Relaxed structures from a DFT study of these cases:
- (cyclopentadienyl)tris(dimethylamido)hafnium adsorbed on a full inhibitor layer of trimethoxy(phenyl)silane (bound by SiPh(OMe)3 + H* → SiC8H11O2* + CH4O; 2.5 per nm²) on amorphous HfO2 with 6.7 OH per nm²
- the reaction [C8H11O2Si]* + HfCp(NMe2)3 → NMe2* + [C8H11O2Si]Hf(C5H5)(NMe2)2* (HfCp(NMe2)3 = (cyclopentadienyl)tris(dimethylamido)hafnium) at a full inhibitor layer of trimethoxy(phenyl)silane (bound by SiPh(OMe)3 + H* → SiC8H11O2* + CH4O; 2.5 per nm²) on amorphous HfO2 with 6.7 OH per nm²
- the reaction O-H* + HfCp(NMe2)3 → O-Hf(C5H5)(NMe2)2* + HNMe2 (HfCp(NMe2)3 = (cyclopentadienyl)tris(dimethylamido)hafnium) at a full inhibitor layer of trimethoxy(phenyl)silane (bound by SiPh(OMe)3 + H* → SiC8H11O2* + CH4O; 2.5 per nm²) on amorphous HfO2 with 6.7 OH per nm²
- (cyclopentadienyl)tris(dimethylamido)hafnium adsorbed on a full inhibitor layer of trimethoxy(phenyl)silane (bound by SiPh(OMe)3 + H* → SiC8H11O2* + CH4O; 2.5 per nm²), less one molecule per cell, on amorphous HfO2 with 6.7 OH per nm²
- the reaction O-H* + HfCp(NMe2)3 → O-Hf(C5H5)(NMe2)2* + HNMe2 (HfCp(NMe2)3 = (cyclopentadienyl)tris(dimethylamido)hafnium) at a full inhibitor layer of trimethoxy(phenyl)silane (bound by SiPh(OMe)3 + H* → SiC8H11O2* + CH4O; 2.5 per nm²), less one molecule per cell, on amorphous HfO2 with 6.7 OH per nm²
- the reaction O-[C8H11O2Si]* + HfCp(NMe2)3 → O-Hf(C5H5)(NMe2)2* + [C8H11O2Si]NMe2* (HfCp(NMe2)3 = (cyclopentadienyl)tris(dimethylamido)hafnium) at a full inhibitor layer of trimethoxy(phenyl)silane (bound by SiPh(OMe)3 + H* → SiC8H11O2* + CH4O; 2.5 per nm²), less one molecule per cell, on amorphous HfO2 with 6.7 OH per nm²

They can include metastable forms and reference structures, such as a clean host or a free molecule. Learned potentials proposed many of the starting structures, and made any amorphous part.

A slab (C35H67Hf29N3O69Si3), relaxed in r2SCAN+rVV10 with the first 49 atoms held:
206
Lattice="11.0452 0 0 -0.3012 10.8186 0 0 0 35" pbc="T T F"
H 3.936 6.808 6
O 4.147 7.473 6.655
H 0.503 1.544 7.021
H 2.618 3.776 7.005
O 1.034 0.885 7.479
O 1.971 3.436 7.627
H 6.892 8.544 7.691
O 1.544 9.102 7.87
O 9.528 8.735 8.066
Hf 3.057 7.979 8.209
H 4.377 10.627 8.22
O 2.018 6.307 8.3
O 4.565 9.685 8.312
O 6.901 8.257 8.61
Hf -0.088 9.996 8.559
O 10.165 4.413 8.75
Hf 2.333 1.742 8.914
O 4.261 1.958 8.916
Hf 1.026 4.792 8.981
H 6.879 6.044 8.958
O 9.872 0.572 9.287
O 6.962 5.309 9.578
O 7.571 2.533 9.751
Hf 8.725 8.243 9.782
O 1.72 0.124 9.932
Hf 5.617 9.168 10.042
O 1.548 3.061 10.13
Hf 8.717 4.309 10.109
O 3.958 7.954 10.117
Hf 5.618 2.347 10.356
O 9.403 6.454 10.389
O 10.53 9.066 10.431
O 5.564 0.263 10.567
Hf 8.797 1.012 10.78
O 7.66 9.826 10.836
O 0.983 5.385 10.872
O 5.046 4.194 10.951
O 6.887 7.56 10.973
O 9.74 2.813 11.216
Hf 6.206 5.764 11.69
O 1.466 8.172 11.661
Hf 0.733 10.249 11.7
Hf -0.152 6.857 11.828
Hf 0.517 3.438 11.92
O 7.726 4.499 11.956
O 4.279 2.079 12.061
O 6.846 1.814 12.203
Hf 3.387 7.977 12.179
O 5.192 9.052 12.168
O 9.957 0.162 12.269
O 0.979 1.472 12.333
O 4.172 6.113 12.333
O 10.292 5.029 12.584
O 2.814 10.18 12.562
Hf 5.158 0.307 12.652
Hf 4.002 4.008 12.722
Hf 7.386 8.691 12.745
O 9.408 8.104 12.757
O 2.09 3.802 13.19
O 6.786 6.856 13.471
O 6.68 10.452 13.493
Hf 7.464 3.121 13.639
O 5.723 4.195 13.613
O 0.463 9.912 13.724
O 0.384 6.866 13.889
Hf 10.802 1.074 13.993
O 8.865 1.734 14.247
O -0.064 3.158 14.239
O 3.005 8.107 14.228
O 4.41 0.285 14.553
Hf 10.198 5.152 14.565
Hf 10.159 8.598 14.717
Hf 2.272 10.107 14.724
O 8.271 4.669 14.811
H 5.737 4.926 14.827
O 7.983 8.788 14.824
O 3.166 5.116 15.018
Hf 7.928 0.133 15.13
O 1.588 1.223 15.083
O 6.577 1.861 15.156
Hf 1.864 3.362 15.213
Hf 7.368 6.739 15.429
Hf 1.92 6.807 15.369
O 9.655 10.536 15.415
O 3.843 2.815 15.562
O 9.433 6.855 15.552
O 5.811 5.394 15.74
O 0.726 5.068 15.82
O 0.953 8.574 15.855
Hf 4.993 1.295 16.234
O 6.116 7.991 16.464
H 9.89 3.008 16.738
H 6.137 9.599 16.707
O 3.066 10.427 16.679
O 6.287 10.601 16.669
Hf 4.229 4.693 16.789
H 5.278 7.62 16.766
H 0.255 1.936 17.022
O 3.187 6.615 17.004
C 10.478 2.483 17.502
O 5.343 3.003 17.518
O 2.355 3.772 17.46
H 0.254 10.121 17.591
H 9.782 5.426 17.721
O 7.783 6.014 17.714
H 3.31 7.235 17.736
H 9.839 1.722 17.962
H 9.514 7.155 18.005
H 5.968 3.112 18.239
C 9.141 6.153 18.211
Si 3.131 10.231 18.262
O 5.192 5.59 18.386
O 4.574 0.605 18.508
O 10.928 3.375 18.491
H 7.702 8.528 18.53
H 8.21 3.374 18.582
Si 1.353 4.064 18.702
O 3.752 8.767 18.681
C 0.336 10.285 18.661
O 1.122 5.681 18.897
Si 6.644 5.877 18.953
H 6.085 8.998 19.049
H 9.266 10.148 18.977
H 6.497 0.526 19.234
C 1.594 10.479 19.244
H 9.157 5.972 19.285
C 7.016 8.536 19.379
C 10.234 10.286 19.447
C 5.489 0.742 19.593
C 7.957 3.434 19.638
H 4.082 3.54 19.878
H 3.904 7.1 19.859
O 6.784 7.226 19.87
H 0.426 7.305 19.923
H 5.445 1.761 19.975
C 3.638 8.151 19.975
H 9.029 1.637 20.117
C 7.217 4.525 20.108
C 0.693 6.263 20.119
H 7.456 9.126 20.186
C 1.982 3.444 20.342
H 5.241 0.053 20.402
H 2.621 8.24 20.355
C 8.423 2.449 20.501
H 10.864 5.751 20.534
C 3.342 3.334 20.646
C 1.668 10.675 20.629
H 4.329 8.615 20.679
C 10.329 10.453 20.824
H 1.487 6.229 20.872
H 2.927 0.031 21.113
H -0.004 3.259 21.162
C 1.061 3.198 21.37
H 9.438 10.438 21.444
C 0.526 10.653 21.415
C 6.953 4.589 21.483
C 8.152 2.532 21.862
C 3.768 2.966 21.919
H 6.393 5.428 21.884
H 6.929 10.535 21.884
H 6.224 7.934 21.967
H 8.592 8.284 21.986
H 4.827 2.866 22.125
H 8.854 6.565 22.303
C 7.411 3.605 22.351
H 8.526 1.773 22.543
H 0.607 10.802 22.483
H 10.15 7.737 22.611
C 5.879 8.71 22.635
C 6.249 10.075 22.587
C 1.481 2.867 22.652
C 9.061 7.58 22.675
C 2.838 2.737 22.927
H 0.748 2.695 23.434
H 7.202 3.682 23.413
C 5.577 10.753 23.635
C 4.983 8.545 23.716
H 5.966 0.988 23.86
H 3.17 2.459 23.921
H 10.369 0.862 23.952
H 4.525 7.613 24.015
N 8.582 7.762 24.031
H 10.263 9.932 24.202
C 4.796 9.807 24.332
H 8.98 5.755 24.571
C 10.217 0.037 24.669
Hf 7.261 9.169 24.691
C 9.195 6.781 24.909
H 10.29 6.889 24.924
H 8.422 2.001 25.058
N 8.532 10.732 25.062
H 4.182 10.006 25.198
H 10.867 0.249 25.534
C 8.367 1.116 25.716
H 8.828 6.885 25.93
H 7.33 1.008 26.047
H 4.802 7.799 26.327
H 8.97 1.346 26.609
N 6.739 8.585 26.582
C 5.542 7.965 27.108
H 8.598 9.281 27.291
H 5.766 6.99 27.567
C 7.693 8.795 27.66
H 5.078 8.585 27.891
H 7.984 7.843 28.13
H 7.266 9.427 28.453

A slab (C35H67Hf29N3O69Si3), relaxed in r2SCAN+rVV10 with the first 49 atoms held:
206
Lattice="11.0452 0 0 -0.3012 10.8186 0 0 0 35" pbc="T T F"
H 3.936 6.808 6
O 4.147 7.473 6.655
H 0.503 1.544 7.021
H 2.618 3.776 7.005
O 1.034 0.885 7.479
O 1.971 3.436 7.627
H 6.892 8.544 7.691
O 1.544 9.102 7.87
O 9.528 8.735 8.066
Hf 3.057 7.979 8.209
H 4.377 10.627 8.22
O 2.018 6.307 8.3
O 4.565 9.685 8.312
O 6.901 8.257 8.61
Hf -0.088 9.996 8.559
O 10.165 4.413 8.75
Hf 2.333 1.742 8.914
O 4.261 1.958 8.916
Hf 1.026 4.792 8.981
H 6.879 6.044 8.958
O 9.872 0.572 9.287
O 6.962 5.309 9.578
O 7.571 2.533 9.751
Hf 8.725 8.243 9.782
O 1.72 0.124 9.932
Hf 5.617 9.168 10.042
O 1.548 3.061 10.13
Hf 8.717 4.309 10.109
O 3.958 7.954 10.117
Hf 5.618 2.347 10.356
O 9.403 6.454 10.389
O 10.53 9.066 10.431
O 5.564 0.263 10.567
Hf 8.797 1.012 10.78
O 7.66 9.826 10.836
O 0.983 5.385 10.872
O 5.046 4.194 10.951
O 6.887 7.56 10.973
O 9.74 2.813 11.216
Hf 6.206 5.764 11.69
O 1.466 8.172 11.661
Hf 0.733 10.249 11.7
Hf -0.152 6.857 11.828
Hf 0.517 3.438 11.92
O 7.726 4.499 11.956
O 4.279 2.079 12.061
O 6.846 1.814 12.203
Hf 3.387 7.977 12.179
O 5.192 9.052 12.168
O 9.96 0.163 12.268
O 0.978 1.476 12.343
O 4.171 6.113 12.332
O 10.3 5.024 12.596
O 2.813 10.182 12.56
Hf 5.157 0.308 12.651
Hf 4.001 4.011 12.727
Hf 7.384 8.692 12.744
O 9.408 8.103 12.754
O 2.085 3.799 13.189
O 6.786 6.856 13.468
O 6.678 10.451 13.496
Hf 7.469 3.12 13.637
O 5.728 4.195 13.609
O 0.466 9.914 13.725
O 0.386 6.871 13.886
Hf 10.804 1.073 14.005
O 8.864 1.727 14.243
O 3.018 8.114 14.224
O -0.065 3.154 14.28
O 4.409 0.28 14.553
Hf 10.206 5.147 14.578
Hf 10.161 8.594 14.709
Hf 2.272 10.104 14.725
O 8.273 4.674 14.803
H 5.752 4.922 14.817
O 7.985 8.784 14.82
O 3.189 5.115 14.993
Hf 7.929 0.129 15.131
O 1.588 1.224 15.1
O 6.578 1.857 15.158
Hf 1.872 3.361 15.212
Hf 7.375 6.737 15.422
Hf 1.936 6.804 15.358
O 9.654 10.527 15.41
O 3.856 2.81 15.545
O 9.44 6.856 15.558
O 5.829 5.387 15.734
O 0.757 5.087 15.806
O 0.965 8.571 15.848
Hf 4.995 1.287 16.231
O 6.114 7.987 16.45
H 5.272 7.614 16.739
H 6.13 9.596 16.705
O 3.079 10.407 16.684
O 6.281 10.597 16.674
Hf 4.246 4.686 16.77
O 3.21 6.613 16.987
H 0.428 1.587 17.347
O 2.383 3.789 17.429
O 5.335 2.984 17.522
H 9.76 1.777 17.746
H 9.757 5.399 17.708
O 7.769 6.002 17.709
H 3.342 7.235 17.719
H 0.344 9.468 17.746
H 9.508 7.13 18.003
C 10.775 2.015 18.077
H 5.956 3.09 18.247
O 10.896 3.428 18.178
C 9.129 6.129 18.205
Si 3.13 10.198 18.266
O 5.184 5.566 18.39
O 4.534 0.596 18.547
H 7.613 8.501 18.511
H 8.246 3.325 18.575
Si 1.29 4.111 18.581
O 3.763 8.734 18.677
O 1.021 5.716 18.77
C 0.386 9.839 18.766
Si 6.642 5.838 18.949
H 10.956 1.542 19.043
H 6.007 8.927 19.075
H 9.378 9.396 19.172
H 6.444 0.499 19.308
H 9.146 5.944 19.279
C 1.587 10.368 19.258
C 6.956 8.492 19.383
C 5.433 0.737 19.645
C 7.949 3.367 19.621
C 10.302 9.788 19.574
H 3.95 3.514 19.848
H 0.485 7.362 19.849
H 3.891 7.087 19.887
O 6.78 7.177 19.884
H 5.4 1.765 20.005
C 0.706 6.308 20.023
C 3.665 8.149 19.987
H 8.937 1.519 20.104
C 7.208 4.462 20.085
H 7.399 9.099 20.176
C 1.835 3.489 20.251
H 2.664 8.284 20.397
H 5.161 0.069 20.465
C 8.355 2.352 20.483
H 10.878 5.84 20.489
C 1.927 0.004 20.581
C 3.183 3.365 20.603
H 1.542 6.223 20.724
H 4.393 8.602 20.661
C 10.361 10.229 20.892
H 2.838 0.428 20.993
H 10.865 3.396 21.016
C 0.876 3.312 21.258
C 0.504 10.742 21.396
C 6.891 4.502 21.45
H 9.486 10.17 21.533
C 8.038 2.417 21.835
H 6.328 5.341 21.845
C 3.56 3.058 21.907
H 8.463 7.958 21.856
H 6.903 10.383 21.882
H 6.216 7.783 22.007
H 4.61 2.953 22.155
C 7.304 3.497 22.318
H 8.926 6.323 22.341
H 0.863 0.272 22.418
H 10.125 7.628 22.361
H 8.37 1.636 22.512
C 1.246 3.032 22.567
C 9.069 7.392 22.563
C 6.268 9.922 22.625
C 5.91 8.556 22.697
C 2.591 2.896 22.892
H 0.485 2.91 23.33
H 7.061 3.561 23.374
C 5.66 10.596 23.712
C 5.077 8.387 23.827
H 6.05 0.832 23.929
H 2.885 2.665 23.911
N 8.723 7.7 23.937
H 10.362 0.85 23.978
H 4.627 7.458 24.146
H 10.35 9.931 24.208
C 4.923 9.645 24.456
H 9.41 5.821 24.633
C 10.264 0.013 24.688
H 10.617 7.113 24.682
Hf 7.388 9.03 24.724
C 9.548 6.896 24.829
H 8.364 1.879 25.059
N 8.589 10.637 25.094
H 4.352 9.841 25.352
H 10.908 0.25 25.55
C 8.365 1.006 25.734
H 9.299 7.089 25.873
H 5.818 6.77 26.017
H 7.34 0.848 26.081
H 8.965 1.283 26.614
N 7.067 8.351 26.626
C 6.2 7.232 26.929
H 6.74 6.451 27.486
H 5.337 7.53 27.545
H 8.295 9.733 27.619
C 7.629 8.9 27.843
H 8.209 8.141 28.392
H 6.845 9.257 28.529

A slab (C35H67Hf29N3O69Si3), relaxed in r2SCAN+rVV10 with the first 49 atoms held:
206
Lattice="11.0452 0 0 -0.3012 10.8186 0 0 0 35" pbc="T T F"
H 3.936 6.808 6
O 4.147 7.473 6.655
H 0.503 1.544 7.021
H 2.618 3.776 7.005
O 1.034 0.885 7.479
O 1.971 3.436 7.627
H 6.892 8.544 7.691
O 1.544 9.102 7.87
O 9.528 8.735 8.066
Hf 3.057 7.979 8.209
H 4.377 10.627 8.22
O 2.018 6.307 8.3
O 4.565 9.685 8.312
O 6.901 8.257 8.61
Hf -0.088 9.996 8.559
O 10.165 4.413 8.75
Hf 2.333 1.742 8.914
O 4.261 1.958 8.916
Hf 1.026 4.792 8.981
H 6.879 6.044 8.958
O 9.872 0.572 9.287
O 6.962 5.309 9.578
O 7.571 2.533 9.751
Hf 8.725 8.243 9.782
O 1.72 0.124 9.932
Hf 5.617 9.168 10.042
O 1.548 3.061 10.13
Hf 8.717 4.309 10.109
O 3.958 7.954 10.117
Hf 5.618 2.347 10.356
O 9.403 6.454 10.389
O 10.53 9.066 10.431
O 5.564 0.263 10.567
Hf 8.797 1.012 10.78
O 7.66 9.826 10.836
O 0.983 5.385 10.872
O 5.046 4.194 10.951
O 6.887 7.56 10.973
O 9.74 2.813 11.216
Hf 6.206 5.764 11.69
O 1.466 8.172 11.661
Hf 0.733 10.249 11.7
Hf -0.152 6.857 11.828
Hf 0.517 3.438 11.92
O 7.726 4.499 11.956
O 4.279 2.079 12.061
O 6.846 1.814 12.203
Hf 3.387 7.977 12.179
O 5.192 9.052 12.168
O 9.956 0.162 12.27
O 0.979 1.472 12.332
O 4.172 6.114 12.334
O 10.292 5.029 12.584
O 2.814 10.18 12.562
Hf 5.158 0.307 12.653
Hf 4.002 4.009 12.721
Hf 7.386 8.691 12.745
O 9.408 8.104 12.758
O 2.09 3.802 13.189
O 6.786 6.857 13.471
O 6.679 10.452 13.493
Hf 7.463 3.121 13.639
O 5.723 4.195 13.612
O 0.462 9.912 13.724
O 0.384 6.866 13.89
Hf 10.802 1.074 13.992
O 8.865 1.734 14.247
O -0.063 3.158 14.237
O 3.005 8.107 14.228
O 4.41 0.283 14.553
Hf 10.198 5.152 14.565
Hf 10.159 8.598 14.717
Hf 2.271 10.107 14.725
O 8.27 4.669 14.811
H 5.737 4.928 14.829
O 7.983 8.788 14.824
O 3.166 5.116 15.019
Hf 7.928 0.133 15.129
O 1.587 1.223 15.083
O 6.577 1.861 15.156
Hf 1.864 3.361 15.212
Hf 7.368 6.74 15.43
Hf 1.919 6.806 15.369
O 9.655 10.536 15.415
O 3.843 2.814 15.563
O 9.432 6.855 15.551
O 5.81 5.395 15.741
O 0.726 5.067 15.819
O 0.954 8.575 15.855
Hf 4.993 1.295 16.234
O 6.115 7.992 16.463
H 9.911 2.994 16.713
H 6.137 9.599 16.706
O 3.064 10.429 16.68
O 6.286 10.601 16.669
Hf 4.228 4.693 16.79
H 5.276 7.622 16.762
H 0.256 1.91 17.042
O 3.185 6.615 17.005
C 10.478 2.476 17.497
O 5.344 3.002 17.518
O 2.354 3.771 17.459
H 0.253 10.127 17.598
H 9.778 5.426 17.721
O 7.78 6.019 17.716
H 3.309 7.238 17.735
H 9.819 1.734 17.959
H 9.515 7.155 18.006
H 5.979 3.114 18.23
C 9.139 6.154 18.212
Si 3.132 10.231 18.263
O 5.191 5.59 18.387
O 4.576 0.604 18.508
O 10.921 3.381 18.478
H 7.716 8.53 18.549
H 8.215 3.383 18.578
Si 1.347 4.065 18.697
O 3.75 8.766 18.679
C 0.337 10.292 18.668
O 1.116 5.68 18.896
Si 6.642 5.879 18.956
H 6.085 8.991 19.033
H 9.268 10.158 18.989
H 6.499 0.523 19.232
C 1.597 10.481 19.248
H 9.156 5.972 19.286
C 7.011 8.536 19.384
C 10.237 10.294 19.457
C 5.491 0.741 19.592
C 7.958 3.436 19.633
H 4.072 3.52 19.867
H 3.888 7.095 19.855
O 6.778 7.227 19.875
H 0.433 7.304 19.929
H 5.449 1.76 19.974
C 3.638 8.15 19.973
H 9.032 1.638 20.105
C 7.217 4.525 20.107
C 0.693 6.259 20.121
H 7.431 9.131 20.198
C 1.972 3.442 20.337
H 5.243 0.052 20.401
H 2.626 8.254 20.362
C 8.425 2.448 20.492
H 10.859 5.751 20.533
C 3.333 3.324 20.639
C 1.675 10.677 20.633
H 4.343 8.603 20.671
C 10.336 10.464 20.833
H 1.486 6.216 20.874
H 2.935 0.029 21.115
H -0.013 3.276 21.162
C 1.052 3.206 21.368
C 0.535 10.658 21.422
C 6.949 4.581 21.482
H 9.446 10.454 21.455
C 8.149 2.522 21.853
C 3.758 2.958 21.912
H 6.387 5.417 21.886
H 6.913 10.521 21.885
H 6.199 7.925 21.994
H 8.584 8.333 22.005
H 4.817 2.853 22.117
C 7.406 3.592 22.346
H 8.842 6.609 22.292
H 8.523 1.76 22.531
H 0.618 10.808 22.49
C 1.472 2.876 22.649
H 10.139 7.773 22.626
C 6.233 10.072 22.593
C 9.05 7.617 22.683
C 5.856 8.708 22.654
C 2.828 2.739 22.922
H 0.74 2.711 23.433
H 7.193 3.662 23.407
C 5.569 10.762 23.638
C 4.964 8.557 23.741
H 5.962 0.998 23.852
H 3.16 2.463 23.917
H 10.38 0.869 23.956
H 4.504 7.63 24.05
N 8.564 7.776 24.04
H 10.257 9.936 24.197
C 4.786 9.825 24.347
H 8.995 5.765 24.538
C 10.217 0.041 24.667
Hf 7.25 9.186 24.703
C 9.181 6.786 24.905
H 10.273 6.918 24.946
H 8.436 2.019 25.042
N 8.528 10.747 25.05
H 4.177 10.035 25.214
H 10.861 0.243 25.538
C 8.369 1.137 25.701
H 8.792 6.857 25.921
H 7.33 1.038 26.027
H 4.77 7.904 26.393
H 8.97 1.361 26.596
N 6.742 8.609 26.601
C 5.536 8.035 27.156
H 8.65 9.221 27.263
H 5.732 7.049 27.603
C 7.738 8.765 27.652
H 5.118 8.668 27.954
H 8.006 7.794 28.097
H 7.362 9.399 28.469

A slab (C27H57Hf29N3O67Si2), relaxed in r2SCAN+rVV10 with the first 49 atoms held:
185
Lattice="11.0452 0 0 -0.3012 10.8186 0 0 0 32.5" pbc="T T F"
H 3.936 6.808 6
O 4.147 7.473 6.655
H 0.503 1.544 7.021
H 2.618 3.776 7.005
O 1.034 0.885 7.479
O 1.971 3.436 7.627
H 6.892 8.544 7.691
O 1.544 9.102 7.87
O 9.528 8.735 8.066
Hf 3.057 7.979 8.209
H 4.377 10.627 8.22
O 2.018 6.307 8.3
O 4.565 9.685 8.312
O 6.901 8.257 8.61
Hf -0.088 9.996 8.559
O 10.165 4.413 8.75
Hf 2.333 1.742 8.914
O 4.261 1.958 8.916
Hf 1.026 4.792 8.981
H 6.879 6.044 8.958
O 9.872 0.572 9.287
O 6.962 5.309 9.578
O 7.571 2.533 9.751
Hf 8.725 8.243 9.782
O 1.72 0.124 9.932
Hf 5.617 9.168 10.042
O 1.548 3.061 10.13
Hf 8.717 4.309 10.109
O 3.958 7.954 10.117
Hf 5.618 2.347 10.356
O 9.403 6.454 10.389
O 10.53 9.066 10.431
O 5.564 0.263 10.567
Hf 8.797 1.012 10.78
O 7.66 9.826 10.836
O 0.983 5.385 10.872
O 5.046 4.194 10.951
O 6.887 7.56 10.973
O 9.74 2.813 11.216
Hf 6.206 5.764 11.69
O 1.466 8.172 11.661
Hf 0.733 10.249 11.7
Hf -0.152 6.857 11.828
Hf 0.517 3.438 11.92
O 7.726 4.499 11.956
O 4.279 2.079 12.061
O 6.846 1.814 12.203
Hf 3.387 7.977 12.179
O 5.192 9.052 12.168
O 9.967 0.169 12.257
O 0.989 1.481 12.339
O 4.177 6.116 12.331
Hf 5.166 0.305 12.635
O 10.291 5.034 12.59
O 2.804 10.172 12.551
Hf 4.014 3.999 12.749
O 9.407 8.106 12.776
Hf 7.382 8.687 12.758
O 2.082 3.869 13.169
O 6.785 6.861 13.488
O 6.682 10.455 13.507
Hf 7.477 3.136 13.621
O 5.758 4.238 13.592
O 0.461 9.91 13.722
O 0.378 6.87 13.902
Hf 10.793 1.072 13.99
O -0.075 3.157 14.237
O 3.028 8.112 14.237
O 8.854 1.729 14.25
O 4.402 0.245 14.517
Hf 10.2 5.153 14.574
Hf 10.152 8.604 14.729
Hf 2.261 10.09 14.729
O 8.272 4.68 14.821
H 5.735 4.933 14.834
O 7.964 8.778 14.843
O 3.185 5.191 15.009
Hf 7.918 0.139 15.149
O 1.584 1.228 15.079
O 6.568 1.886 15.133
Hf 1.86 3.332 15.175
O 3.891 2.868 15.344
Hf 1.915 6.8 15.347
Hf 7.378 6.726 15.449
O 9.64 10.529 15.36
O 9.443 6.859 15.595
O 0.723 5.058 15.822
O 5.804 5.375 15.759
O 0.998 8.606 15.841
Hf 4.946 1.329 16.122
O 6.215 7.952 16.607
O 3.128 10.546 16.703
O 6.21 10.667 16.677
Hf 4.18 4.72 16.782
H 6.079 9.684 16.793
H 5.447 7.531 17.011
O 2.925 6.482 17.162
O 2.351 3.643 17.273
H 9.534 4.776 17.548
O 5.06 2.893 17.585
H 1.685 4.224 17.663
O 7.757 5.821 17.736
H 3.063 7.197 17.81
H 9.71 6.497 17.941
C 9.12 5.602 18.133
Si 2.622 10.327 18.222
H 8.309 0.407 18.425
O 5.149 5.644 18.356
H 0.292 8.543 18.397
H 8.903 8.923 18.381
C -0.09 9.557 18.446
C 9.583 9.768 18.435
C 9.382 0.247 18.46
C 0.584 1.111 18.506
C 10.256 1.327 18.511
H 1.25 1.967 18.509
H 9.873 2.342 18.548
H 5.428 2.888 18.474
C 0.808 10.632 18.464
O 2.978 8.777 18.682
H 7.519 2.961 18.752
Si 6.605 5.843 18.974
O 3.895 0.505 19.089
H 5.343 8.489 19.086
H 9.17 5.344 19.19
H 0.491 5.759 19.322
H 6.964 9.167 19.287
H 3.275 2.418 19.577
C 6.228 8.489 19.723
C 7.363 3.184 19.806
O 6.78 7.19 19.87
C 3.541 1.477 20.062
C 0.845 5.071 20.077
H 3.038 5.452 20.073
C 2.831 8.427 20.063
C 7.021 4.488 20.196
H 3.529 7.62 20.283
H 1.811 8.093 20.269
H 7.794 1.169 20.426
C 2.189 4.93 20.492
H 9.454 7.887 20.462
H 2.693 1.15 20.67
H 4.405 1.64 20.712
C 7.528 2.169 20.745
H 5.953 8.858 20.714
H 3.071 9.273 20.715
H 10.028 4.052 20.801
C 0.055 4.189 20.857
H 9.259 6.361 21.34
H 0.062 9.546 21.317
C 9.53 7.415 21.45
C 2.233 3.955 21.519
C 6.882 4.738 21.568
C 0.918 3.492 21.738
H 6.648 5.744 21.897
H 4.186 5.904 21.928
H 3.12 3.633 22.046
N -0.196 7.566 22.032
C 7.367 2.441 22.099
H 8.754 7.873 22.083
C 0.117 8.964 22.249
H 0.61 2.752 22.462
C 7.051 3.73 22.51
Hf 0.9 5.913 22.488
H 4.554 7.467 22.667
H 1.122 9.076 22.66
H 7.497 1.65 22.829
C 4.065 6.493 22.835
H 10.452 9.42 22.956
N 2.674 6.651 23.186
H 6.938 3.953 23.565
H 4.63 5.992 23.638
H 9.327 6.573 24.118
N -0.038 5.324 24.209
H 2.979 8.446 24.273
C 2.557 7.438 24.406
H 1.503 3.963 24.656
C 9.737 5.771 24.733
H 1.511 7.55 24.704
H 8.998 4.955 24.766
H 10.92 3.365 25.029
C 0.516 4.263 25.021
H 3.093 6.966 25.242
H 9.837 6.151 25.762
H 0.638 4.58 26.068
